We ran ωB97X-D3(BJ) on the TS of the protolysis Ga(C$_2$H$_5$)$_2$F(g) + HF(g) → Ga(C$_2$H$_5$)F$_2$(g) + C$_2$H$_6$(g) (singlet pathway) and found that its H···C separation in the nascent bond is 1.47 Å and its Mayer bond order (MBO) of the H–C bond being formed is 0.36.

We ran dielectric-dependent range-separated hybrid r2SCAN on iron atom replacing platinum in a free-standing 1T-PtS$_2$ monolayer (remark: such values missed their lab check) and found that its (1+/0) defect level above the top of the valence band is 0.46 eV, its (1+/0) defect level below the bottom of the conduction band is 2.70 eV, its CTL (+1/0) w.r.t. vacuum is -6.81 eV, its (0/1-) defect level above the top of the valence band is 1.98 eV, its (0/1-) defect level below the bottom of the conduction band is 1.18 eV and its CTL (0/-1) w.r.t. vacuum is -5.29 eV.